Calculated properties

NaCl-type yttrium monosulfide
functional: RPBE
enthalpy of formation: -1.91 eV per atom

tetragonal potassium azide
functional: r2SCAN+D4
enthalpy of formation: -0.23 eV per atom
expt.: formation enthalpy -1.4 kJ/mol, or -0.00363 eV/atom (298 K)

GaHfNi2 in Fm-3m
functional: revPBE
enthalpy of formation: -0.53 eV per atom

spinel magnesium chromite
functional: r2SCAN+U
enthalpy of formation: -2.62 eV per atom
expt.: formation enthalpy -1782.7 kJ/mol (298 K)

cesium bismuth bromide perovskite
functional: GGA-PBEsol
enthalpy of formation: -1.25 eV per atom

Cu2SrO2 in I41/amd
functional: LDA
enthalpy of formation: -1.58 eV per atom

epsilon-cobalt monosilicide
functional: PET-OMat (a learned potential that was trained on PBE), at its own relaxed structure and not DFT's
enthalpy of formation: -0.61 eV per atom
expt.: formation enthalpy -24 kcal/mol (FeSi type)

α-magnesium bismuthide
functional: PBE+D3
enthalpy of formation: -0.22 eV per atom
expt.: formation enthalpy -36.5 kcal/mol